According to r2SCAN meta-GGA, an In atom (with a share of the trapped electrons; neighbours O at 2.18, 2.22, 2.24 and 2.34 Å; nearest metal In at 2.88 Å; 2.0 Å from the defect) at an O vacancy holding one H (charge -1; as H on metal; the missing O was bonded to 3 In and 1 Zn; nearest metals Zn at 1.7 Å, In at 1.9 Å, In at 2.0 Å, In at 2.4 Å and Ga at 3.7 Å) in amorphous multicomponent oxide with In, Ga and Zn cations in a mole ratio of 2:1:1 (remark: not checked against measurements; a learned potential made the glass; it may ionize in a larger cell; metals trap two of the electrons, and in HSE06 such forms are almost never as stable as charge +1; without the cell's charged background, about 0.2 eV higher per unit of positive charge; with the core hole its sign may differ) has an initial-state contribution to the In 1s binding energy shift from the average over In atoms in the defect-free film of -0.04 eV and an initial-state ΔBE(In 1s) vs. the same atom without the defect of -0.18 eV. At the r2SCAN meta-GGA level, an In atom (bonded to 5 O; to 6 O without the defect; 3.68 Å from the defect) at interstitial H (charge -1; as a hydroxyl; nearest metals In at 2.4 Å, Ga at 2.4 Å, Ga at 2.5 Å, Ga at 2.8 Å and Ga at 3.1 Å) in amorphous indium gallium oxide with an atomic In:Ga ratio of 1:1 (remark: not checked against measurements; a learned potential made the glass; it may ionize in a larger cell; metals trap two of the electrons, and in HSE06 such forms are almost never as stable as charge +1; without the cell's charged background, about 0.2 eV higher per unit of positive charge; with the core hole its sign may differ) shows an initial-state contribution to the In 1s binding energy shift from the average over In atoms in the defect-free film of -0.01 eV and an initial-state ΔBE(In 1s) vs. the same atom without the defect of 0.38 eV.